r2SCAN gives MgCu2Ga2S5 [Cm] a hole mass (harmonic mean over directions) of 0.814 m_e and a highest zone-centre vibration of the computed cell of 404.6 cm⁻¹.
LDA gives BaPt2Li4 [I4/mmm] a density of states within about 0.2 eV of the Fermi level of 0.521 states/eV per atom.
r²SCAN0 gives Rb2KTcO4 [I-4] (at 5 GPa) a calculated band gap of 3.32 eV.
PET-MAD-S 1.6 (machine-learned potential) gives SrPt2Zn3 [P6/mmm] (remark: without LO-TO splitting) a highest zone-center phonon frequency of 227 cm⁻¹.
Measurements on Au3Cu (phase not stated) find a formation enthalpy of -0.0417 eV/atom (298 K). rev-vdW-DF2 gives Au3Cu [P4/mmm] a formation energy of -0.04 eV per atom.
SevenNet-0 (machine-learned potential) predicts that IrPd5As [P4/mmm] has a bulk modulus of 190 GPa.
OFR2 predicts that Bi2Sb2S3Te3 [R-3m] has a calculated band gap of 0.00 eV.
r2SCAN gives Ta3GaB3 [Imm2] (remark: doubtful: the cell and its end members may not have kept one structure) an energy of mixing from Ta3B4 and Ta3Ga4 in the Immm structure of 168.9 meV/atom.
PBEsol predicts that Sc2InGaO6 [P-3m1] (-3% uniaxial strain along [0001]) has a calculated band gap of 2.16 eV.
PET-OMat-S (machine-learned potential) predicts that Zr4Nb3 [I4/mmm] has a shear modulus (Hill average) of 8.66 GPa, a Young's modulus (Hill average) of 25.25 GPa, an elastic constant C11 of 118.5 GPa, an elastic constant C12 of 82.80 GPa, an elastic constant C13 of 96.39 GPa and an elastic constant C33 of 112.9 GPa.
HSE06 predicts that ScMnNi4 [F-43m] has a formation energy of -0.37 eV per atom.
PBEsol predicts that Ru3As2P10 [P1] (remark: doubtful) has a hole mass (harmonic mean over directions) of 0.538 m_e.